1. dipotassium sodium hexafluoroaluminate in Fm-3m, cubic: PBE0 theoretical minimum direct band gap 10.06 eV, volumetric mass density 2.96 g/cm^3, ΔE vs. competing phases -36 meV atom⁻¹; vs experiment: density = 2.99 g/cm³ (elpasolite, given as specific gravity)
2. SrCa2F6 in P-3m1: HSE06 hybrid DFT theoretical minimum direct band gap 9.45 eV